Task: estimate the HSE06@PBE result for an isolated sheet of SnSiS2Se2 (remark: doubtful).
Answer: ionization energy 6.51 eV

Task: estimate the r2SCAN+D3(BJ) result for the neutral Sb vacancy (site 2 of 3) in ScSb3Se4Te2 in Cm, no. 8 (30 atoms per supercell) (remark: doubtful: the moment doesn't fit the electron count, so bands are partly filled on this k-mesh).
Answer: total spin magnetic moment of the cell 0.598 μB and largest atomic spin magnetic moment 0.057 μB